Calculated properties

- extra F atom at an interstitial site near the amorphous Al₂O₃/amorphous InGaZn₄O₇ interface, 0.1 Å into the amorphous Al2O3 from interface 1, bonded to 1 Al + 1 Zn at charge +1, bonded to 2 Al at charge -1: TASK (remark: one site in one model; shallow levels aren't counted; includes a wider rearrangement of the stack; the defect moves or rebonds away from this site) stable charge across the gap of amorphous InGaZn4O7 -1 e